DFT results

GGA-PBE run on zirconium orthosilicate (ZrSiO4) in C2, No. 5 finished: calculated E_gap = 4.85 eV [experimental value: ZrSiO4 (phase not stated): band gap 6.5 eV]
HSE06 hybrid DFT run on sodium lanthanum titanate (NaLaTi2O6) in Fm-3m, No. 225 finished: calculated E_gap = 3.22 eV